C10H8Br2CdN2 (space group C2/c) / r2SCAN+rVV10 / computed E_g: 2.77 eV